Computed values

Al7Sb5As2 in R3m, at 3 GPa
functional: Hartree-Fock
computed band-gap energy: 6.44 eV